Simulation summary

DFT-PBEsol predicts that CaF2-type cobalt disilicide (+6.75% shear strain between [110] and [001]) has a lowest optical phonon frequency at Γ (imaginary shown as negative) of 321.6 cm⁻¹.